rutile HfO2 (001) surface in No. 136, 8.0 Å thin film by HSE06@PBE -> computed E_gap 4.79 eV [expt.: bulk HfO2 (phase not stated): band gap = 5.93 eV]
Mg3Cd2O5 in R-3m by DFT-HSE06 -> computed E_gap 3.12 eV